Computed values

Calculations on Sc2H4S (space group R-3m, No. 166) with r2SCAN meta-GGA yield a heat of formation of -1.0 eV atom⁻¹.

With r2SCAN meta-GGA, we obtain for Na2HoBiS4 (space group P2/m, No. 10) a heat of formation of -1.5 eV atom⁻¹.

Calculations on Ca2Pt (space group P-62m) with r2SCAN meta-GGA yield a heat of formation of -0.8 eV atom⁻¹.

Calculations on Au2InTe (space group P4/mmm) with r2SCAN meta-GGA yield a heat of formation of -0.1 eV atom⁻¹.

With r2SCAN meta-GGA, we obtain for Ti4IrIn (space group C2/m, No. 12) a heat of formation of -0.4 eV atom⁻¹.

With r2SCAN meta-GGA, we obtain for Pd8Au2Sn (space group C2/m) a heat of formation of -0.2 eV atom⁻¹.

Calculations on Na5LiCl6 (space group C2/m, No. 12) with r2SCAN meta-GGA yield a heat of formation of -2.1 eV atom⁻¹.

Calculations on ThTiPt4Al2 (space group R-3m, No. 166) with r2SCAN meta-GGA yield a heat of formation of -1.2 eV atom⁻¹.